First-principles data

PBEsol predicts that a neutral Sc vacancy in ScRuB (P31m) (27-atom cell) has a mean outward NN displacement Δr around the defect of -0.087 Å and a largest atomic shift in the host crystal of 0.230 Å.